Simulation summary

We ran hybrid DFT (HSE06) on HgMg₂Te₅Zn₂ (R3m) (remark: without LO-TO splitting) and found that its maximum zone-center phonon frequency (no LO-TO splitting) is 283 cm⁻¹.
When GaIn₃Sb₄ (P4̄m2) is calculated with PET-OMat-S (machine-learned potential) (remark: without LO-TO splitting), the maximum zone-center phonon frequency (no LO-TO splitting) is 190 cm⁻¹.